We ran PET-OMat-S (machine-learned potential) on Rb2TeO4 (I4/mmm) and found that its bulk modulus is 47 GPa.

When BaCaHgF6 (Imm2) is calculated with PBEsol, the bulk modulus is 79 GPa.

When CdHgC4N4Se3S (P1) is calculated with PBEsol, the bulk modulus is 5 GPa.

We ran PET-OMat-S (machine-learned potential) on Zr2Si3C5 (Imm2) and found that its bulk modulus is 173 GPa.